NbTaB2 (No. 31) was studied in r2SCAN, where its shear modulus equals 218 GPa and its Young's modulus equals 523 GPa.

Zn5S3F4 (No. 115) was studied in r2SCAN+rVV10, where its shear modulus equals 18 GPa and its Young's modulus equals 50 GPa.

BaSr2(O2)3 (C2/m) was studied in r2SCAN, where its shear modulus equals 42 GPa and its Young's modulus equals 107 GPa.

Lu3ScAl8 (R3m) was studied in r2SCAN, where its shear modulus equals 75 GPa and its Young's modulus equals 176 GPa.